Computed values

Formula  Space group  Case  Theory  Remark  Overall reaction energy per removed atom [eV]
(10-14) surface of MgCl2  -  reaction Mg* + 2 Cl* + H(Me2amd)(g) → Mg vacancy + MgCl(Me2amd)(g) + HCl(g) (Me2amd = N,N'-dimethylacetamidinate) at a top Mg atom (originally bonded to 5 Cl), 1.56 nm² cell  rev-vdW-DF2//r2SCAN+rVV10  r2SCAN+rVV10 missed its lab check on which materials etch  3.16
bulk TiO2 crystal  I41/amd  etch reaction TiO2(s) + 4 Hacac(g) → Ti(acac)4(g) + 2 H2O(g)  RPBE//r2SCAN+rVV10  only r2SCAN+rVV10 has a lab check's verdict  1.45
(001) surface of SnF4  -  reaction Sn* + 4 F* + HI(g) → Sn vacancy + SnF3I(g) + HF(g) at a top Sn atom (originally bonded to 6 F), 1.65 nm² cell  r2SCAN+rVV10  this method missed its lab check on which materials etch  3.81
β-ZrF4(100) surface  -  reaction Zr* + 4 F* + 2 Ga(NMe2)3(g) → Zr vacancy + ZrF2(NMe2)2(g) + 2 GaF(NMe2)2(g) at a top Zr atom (originally bonded to 6 F), 1.54 nm² cell  r2SCAN+rVV10  this method missed its lab check on which materials etch  4.30
chlorinated monoclinic HfO2(-111) surface at a Cl coverage of 9.2 nm⁻²  -  reaction Hf* + 4 Cl* + 2 H2(g) → Hf vacancy + HfH2Cl2(g) + 2 HCl(g) at a top Hf atom (originally bonded to 4 O and 3 Cl), 1.31 nm² cell  RPBE//r2SCAN+rVV10  r2SCAN+rVV10 missed its lab check on which materials etch; includes the strain of a crowded layer; may include a rearrangement of the surface  1.38
bulk AlF3  R-3c  etch reaction AlF3(s) + 2 NH3(g) → AlF(NH2)2(g) + 2 HF(g)  r2SCAN+rVV10  -  5.32
bulk ZnCl2  Pna21  etch reaction ZnCl2(s) + TMEDA(g) → ZnCl2(TMEDA)(g) (TMEDA = tetramethylethylenediamine)  rev-vdW-DF2//r2SCAN+rVV10  only r2SCAN+rVV10 has a lab check's verdict  -0.38
5-fold site on the GaF3(01-12) surface  -  reaction Ga* + 3 F* + 3 Sn(acac)2(g) → Ga vacancy + Ga(acac)3(g) + 3 SnF(acac)(g) at a top Ga atom (originally bonded to 5 F), 2.01 nm² cell  HSE06-D3(BJ)//r2SCAN+rVV10  r2SCAN+rVV10 missed its lab check on which materials etch  2.39
fluorinated α-Al2O3(0001), with 15.3 F per nm²  -  reaction Al* + 3 F* + THF(g) → Al vacancy + AlF3(THF)(g) at a top Al atom (originally bonded to 3 O and 3 F), 1.37 nm² cell  rev-vdW-DF2//r2SCAN+rVV10  not checked against measurements  2.41
(010) surface of YF3  -  reaction Y* + 3 F* + Sn(acac)2(g) → Y vacancy + YF2(acac)(g) + SnF(acac)(g) at a top Y atom (originally bonded to 8 F), 1.66 nm² cell  r2SCAN+rVV10  this method missed its lab check on which materials etch  5.52
(0001) surface of LaF3  -  reaction La* + 3 F* + TMEDA(g) → La vacancy + LaF3(TMEDA)(g) (TMEDA = tetramethylethylenediamine) at a top La atom (originally bonded to 9 F), 1.33 nm² cell  rev-vdW-DF2//r2SCAN+rVV10  not checked against measurements  3.65
HfF4(100)  -  reaction Hf* + 4 F* + HCl(g) → Hf vacancy + HfF3Cl(g) + HF(g) at a top Hf atom (originally bonded to 6 F), 1.52 nm² cell  r2SCAN+rVV10  this method missed its lab check on which materials etch  3.83
amorphous AlOF  -  reaction Al* + 3 F* + 3 Sn(acac)2(g) → Al vacancy + Al(acac)3(g) + 3 SnF(acac)(g) at a top Al atom (originally bonded to 4 F and 2 O), in a rebuilt form of the surface, 1.39 nm² cell  HSE06-D3(BJ)//r2SCAN+rVV10  r2SCAN+rVV10 missed its lab check on which materials etch; one site of one small amorphous model  3.42
bulk ZrF4  C2/c  etch reaction ZrF4(s) + 2 HNMe2(g) → ZrF2(NMe2)2(g) + 2 HF(g)  RPBE//r2SCAN+rVV10  only r2SCAN+rVV10 has a lab check's verdict  2.86
fluorinated w-ZnO(10-10) (11.9 F/nm²)  -  reaction Zn* + 2 F* + 2 HCOOH(g) → Zn vacancy + Zn(HCOO)2(g) + 2 HF(g) at a top Zn atom (originally bonded to 4 F and 1 O), 1.34 nm² cell  rev-vdW-DF2//r2SCAN+rVV10  r2SCAN+rVV10 missed its lab check on which materials etch; the surface is metastable, as it has a lower form  1.87
bulk CoO  Fm-3m  etch reaction CoO(s) + 2 Hhfac(g) → Co(hfac)2(g) + H2O(g)  rev-vdW-DF2//r2SCAN+rVV10  only r2SCAN+rVV10 has a lab check's verdict; another spin state is close in energy  -0.16
(10-14) surface of CoCl2  -  reaction Co* + 2 Cl* + Hacac(g) → Co vacancy + CoCl(acac)(g) + HCl(g) at a top Co atom (originally bonded to 5 Cl), 1.49 nm² cell  r2SCAN+rVV10  this method missed its lab check on which materials etch  2.45
(100) surface of LiF  -  reaction Li* + F* + NMe3(g) → Li vacancy + LiF(NMe3)(g) at a top Li atom (originally bonded to 5 F), 1.18 nm² cell  r2SCAN+rVV10  not checked against measurements  3.29
bulk NiCl2 crystal  R-3m  etch reaction NiCl2(s) + 2 N2H4(g) → NiCl2(N2H4)2(g)  HSE06-D3(BJ)//r2SCAN+rVV10  only r2SCAN+rVV10 has a lab check's verdict; another spin state is close in energy  0.08
F-terminated β-Ga2O3(010) (11.6 F/nm²)  -  reaction Ga* + 3 F* + NH3(g) → Ga vacancy + GaF3(NH3)(g) at a top Ga atom (originally bonded to 3 F and 2 O), 1.37 nm² cell  r2SCAN+rVV10  not checked against measurements; the surface is metastable, as it has a lower form  3.24
bulk In2O3 crystal  Ia-3  etch reaction 1/2 In2O3(s) + 3 HCl(g) + PMe3(g) → InCl3(PMe3)(g) + 1.5 H2O(g)  HSE06-D3(BJ)//r2SCAN+rVV10  only r2SCAN+rVV10 has a lab check's verdict; the last uptake includes an O atom's return to its site  -1.91
fluorinated rutile SnO2(110), with 9.3 F per nm²  -  reaction Sn* + 4 F* + 3 Sn(acac)2(g) → Sn vacancy + SnF(acac)3(g) + 3 SnF(acac)(g) at a top Sn atom (originally bonded to 5 O and 1 F), 1.29 nm² cell  HSE06-D3(BJ)//r2SCAN+rVV10  r2SCAN+rVV10 missed its lab check on which materials etch; sensitive to the slab's thickness  4.86
bulk CdF2 crystal  Fm-3m  etch reaction CdF2(s) + Hhfac(g) → CdF(hfac)(g) + HF(g)  r2SCAN+rVV10  -  2.86
bulk LaCl3  P63/m  etch reaction LaCl3(s) + CO(g) → LaCl3(CO)(g)  HSE06-D3(BJ)//r2SCAN+rVV10  only r2SCAN+rVV10 has a lab check's verdict  3.16
(01-12) surface of InF3  -  reaction In* + 3 F* + 3 H(Me2amd)(g) → In vacancy + In(Me2amd)3(g) + 3 HF(g) (Me2amd = N,N'-dimethylacetamidinate) at a top In atom (originally bonded to 6 F), 1.17 nm² cell  r2SCAN+rVV10  this method missed its lab check on which materials etch  4.47
5-fold site on the ScF3(100) surface  -  reaction Sc* + 3 F* + 2 CH4(g) → Sc vacancy + ScF(CH3)2(g) + 2 HF(g) at a top Sc atom (originally bonded to 5 F), 1.62 nm² cell  HSE06-D3(BJ)//r2SCAN+rVV10  r2SCAN+rVV10 missed its lab check on which materials etch; the vacancy's form may be peculiar to r2SCAN+rVV10  10.96